Simulation summary

* DyPSe3S (P-1), vacant selenium site, atomic position 2i: 0.07, 0.04, 0.73: r²SCAN+rVV10 with HSE06 band edges (remark: further charges may be stable) unpaired electrons (charge +2) 0.00, unpaired electrons (charge +1) 1, unpaired electrons (charge 0) 0.00
* Y3Ga5O12 garnet, yttrium on the gallium site, 16a (0, 0, 0): r²SCAN with HSE06 band edges unpaired electrons (charge +1) 1, unpaired electrons (charge 0) 0.00
* Li2ScIO6 (R3), carbon substitutional on oxygen, Wyckoff site 9b, x = 0.01, y = 0.38, z = 0.45: r²SCAN with HSE06 band edges (remark: further charges may be stable) unpaired electrons (charge +4) 0.00, unpaired electrons (charge +2) 0.00, unpaired electrons (charge +1) 1, unpaired electrons (charge 0) 0.00
* Al4TiO8 (C2/m), titanium self-interstitial: r²SCAN with HSE06 band edges (remark: further charges may be stable) unpaired electrons (charge +4) 0.00, unpaired electrons (charge +3) 1, unpaired electrons (charge +1) 1
* calcium diselenite (CaSe2O5) (Pbca), carbon substitutional on oxygen, 8c (0.21, 0.21, 0.01): r²SCAN with HSE06 band edges (remark: further charges may be stable) unpaired electrons (charge +4) 0.00, unpaired electrons (charge +2) 0.00, unpaired electrons (charge +1) 1, unpaired electrons (charge 0) 0.00, unpaired electrons (charge -1) 1, unpaired electrons (charge -2) 0.00
* Ga2Si2O7 (P21/c), phosphorus substitutional on silicon: r²SCAN with HSE06 band edges unpaired electrons (charge +1) 0.00, unpaired electrons (charge 0) 1, unpaired electrons (charge -1) 0.00
* MgCdSe2 (P-4m2), nitrogen substitutional on selenium: r²SCAN+rVV10 with HSE06 band edges unpaired electrons (charge +2) 1, unpaired electrons (charge +1) 0.00, unpaired electrons (charge 0) 1, unpaired electrons (charge -1) 0.00
* fergusonite LuNbO4 (C2/c), interstitial O: r²SCAN with HSE06 band edges unpaired electrons (charge +2) 0.00, unpaired electrons (charge +1) 1, unpaired electrons (charge 0) 0.00, unpaired electrons (charge -1) 1, unpaired electrons (charge -2) 0.00
* BaCa(CO3)2 (P321), Ca on Ba's site: r²SCAN with HSE06 band edges (remark: further charges may be stable) unpaired electrons (charge +1) 1, unpaired electrons (charge 0) 0.00
* Ba2CaF6 (Immm), lanthanum substitutional on calcium: r²SCAN with HSE06 band edges (remark: further charges may be stable) unpaired electrons (charge +1) 0.00, unpaired electrons (charge 0) 1
* CaAl2O(BO3)2 (R-3c), Si on B's site: r²SCAN with HSE06 band edges unpaired electrons (charge +1) 0.00, unpaired electrons (charge 0) 1, unpaired electrons (charge -1) 0.00
* RbDyO2 (R-3m), interstitial O: r²SCAN with HSE06 band edges (remark: further charges may be stable) unpaired electrons (charge +1) 1, unpaired electrons (charge 0) 0.00, unpaired electrons (charge -2) 0.00
* C4H4CaO6 (C2/c), H vacancy, site 8f at 0.23 0.22 0.89: r²SCAN+rVV10 with HSE06 band edges unpaired electrons (charge +1) 0.00, unpaired electrons (charge 0) 1, unpaired electrons (charge -1) 0.00
* corundum-type indium sesquioxide, chromium substitutional on indium: r²SCAN with HSE06 band edges unpaired electrons (charge +3) 0.00, unpaired electrons (charge +2) 1, unpaired electrons (charge +1) 2, unpaired electrons (charge 0) 3
* Ca2BiVO6 (Cmc21), lead substitutional on bismuth: r²SCAN with HSE06 band edges unpaired electrons (charge +1) 0.00, unpaired electrons (charge 0) 1, unpaired electrons (charge -1) 0.00
* Na3Sn2ClF6 (R-3c), magnesium substitutional on sodium, Wyckoff site 6b, x = 0, y = 0, z = 0: r²SCAN with HSE06 band edges unpaired electrons (charge +1) 0.00, unpaired electrons (charge 0) 1, unpaired electrons (charge -1) 0.00
* α-molybdic oxide (Pnma), nitrogen substitutional on oxygen, 4c (0.23, 0.25, 0.03): r²SCAN+rVV10 with HSE06 band edges (remark: further charges may be stable) unpaired electrons (charge +3) 0.00, unpaired electrons (charge +2) 1, unpaired electrons (charge +1) 0.00, unpaired electrons (charge -1) 0.00
* Cu2CdSiSeS3 (Cm), vacant sulfur site, 2a (0.89, 0, 0.74): r²SCAN with HSE06 band edges unpaired electrons (charge +2) 0.00, unpaired electrons (charge 0) 0.00, unpaired electrons (charge -1) 1
* TaI2Cl2 (Immm), sulfur substitutional on chlorine: r²SCAN+rVV10 with HSE06 band edges unpaired electrons (charge +1) 0.00, unpaired electrons (charge 0) 1, unpaired electrons (charge -1) 0.00
* PbFCl-type NdSF, oxygen substitutional on fluorine: r²SCAN with HSE06 band edges unpaired electrons (charge +1) 0.00, unpaired electrons (charge 0) 1, unpaired electrons (charge -1) 0.00
* Bi2Se2S (Pnma), N on S's site: r²SCAN+rVV10 with HSE06 band edges unpaired electrons (charge +3) 0.00, unpaired electrons (charge +2) 1, unpaired electrons (charge +1) 0.00, unpaired electrons (charge -1) 0.00
* In3GaO6 (Ia-3), vacant gallium site: r²SCAN with HSE06 band edges (remark: further charges may be stable) unpaired electrons (charge +2) 1, unpaired electrons (charge +1) 2, unpaired electrons (charge 0) 1, unpaired electrons (charge -2) 1, unpaired electrons (charge -3) 0.00
* CuNiSbS3 (P212121), Cu on Ni's site: r²SCAN with HSE06 band edges (remark: further charges may be stable) unpaired electrons (charge 0) 1, unpaired electrons (charge -1) 0.00
* Na3Cd2AsO6 (C2/m), vanadium substitutional on cadmium: r²SCAN with HSE06 band edges unpaired electrons (charge +2) 1, unpaired electrons (charge +1) 2, unpaired electrons (charge 0) 1